Calculated properties

Crystal; Symmetry; Case; lab value; Method; Remark; Result
platinum(II) sulfide; P4_2/m; -; PtS (P42/mmc): band gap = 0.64 eV (thermal gap); hybrid DFT (HSE06); -; "calculated max. energy gap near EF 1.298 eV; calculated energy of the lowest unoccupied state relative to the highest occupied state 1.298 eV"
magnesium telluride; R3m; -; MgTe (phase not stated): band gap = 3.49 eV; hybrid DFT (HSE06); -; "calculated max. energy gap near EF 3.301 eV; calculated energy of the lowest unoccupied state relative to the highest occupied state 3.301 eV"
Mo4SSe6Te; P3m1; As substituting for Se (site 2 of 6), 1 in 24; -; GFN1-xTB (tight binding); doubtful: it relaxed to a cell whose proportions differ from the given one's by over 8%; "calculated max. energy gap near EF 0.253 eV; calculated energy of the lowest unoccupied state relative to the highest occupied state 0.000 eV"
Ti2MnF9; P-3m1; Zr dopant on a Ti site, 16.7% Zr; -; hybrid DFT (HSE06); doubtful; calculated max. energy gap near EF 1.865 eV
Sc2GaAlN4; Pm; neutral Al-on-Sc antisite (site 1 of 2), 32-atom cell; -; hybrid DFT (HSE06); -; "calculated max. energy gap near EF 3.872 eV; calculated energy of the lowest unoccupied state relative to the highest occupied state 3.872 eV"
Sn3Si13; Cm; neutral antisite Sn on the Si sublattice (site 3 of 13), 48-atom cell; -; HISS; -; "calculated max. energy gap near EF 0.689 eV; calculated energy of the lowest unoccupied state relative to the highest occupied state 0.689 eV"
Sb2Se2Te; R-3m; -; -; GW (G₀W₀@r2SCAN); -; "calculated max. energy gap near EF 0.659 eV; calculated energy of the lowest unoccupied state relative to the highest occupied state 0.659 eV"
Hf3Ti2S2Se8; P3m1; -; -; HSE06+D3(BJ); -; "calculated max. energy gap near EF 0.498 eV; calculated energy of the lowest unoccupied state relative to the highest occupied state 0.498 eV"